1. C$_{14}$H$_{6}$F$_{8}$Si [No. 15]: r2SCAN+rVV10 computed band gap 3.03 eV
2. WZnO$_{4}$ [No. 15]: r2SCAN+rVV10 shifted to the HSE06 gap onset of direct absorption at 1 per μm 5.01 eV, computed onset above band gap 0.30 eV, onset of direct absorption at 10 per μm 5.14 eV, direct absorption at 589 nm 0.00 per μm, efficiency of an ideal solar cell 0.5 μm thick by direct absorption 0.0 %